Simulation summary

InGaZnO4 (amorphous, quench rate = 270 K/ps), Ga atom (bonded to 4 O; 3.28 Å from the defect) at an O vacancy holding one H (charge -1; as H on metal; the missing O was bonded to 1 In, 1 Ga and 1 Zn; nearest metals Zn at 1.5 Å, Ga at 2.0 Å, In at 2.8 Å, In at 3.2 Å and Ga at 3.3 Å) by LAK on r2SCAN geometries (remark: such values missed their lab check; a learned potential made the glass; it may ionize in a larger cell; metals trap two of the electrons, and in HSE06 such forms are almost never as stable as charge +1) -> C_Q (e²qQ/h) of ⁷¹Ga -22.4 MHz